Simulation summary

## platinum at the coincidence-lattice interface between Mo(110) and bcc Ta(110), interfacial solute density of one atom per 0.63 nm², 9:8 surface cells in coincidence at 19.5°, tantalum layer strained by 1.1% and 1.1%
RPBE results
remark: the same calculation in r2SCAN missed its lab check; an idealized interface, with no sites tried inside the Ta; an atom of the conductor has entered the other material
effect of solute on work of separation, per solute atom, Rice-Wang (positive = cohesion-enhancing, negative = embrittling), Ta-side fracture surface carrying the solute: -1.60 eV